Computed values

| crystal | symmetry | method | formation energy [eV per atom] |
|---|---|---|---|
| BiSbTeSe2 | R3m, #160 | optB86b-vdW | -0.29 |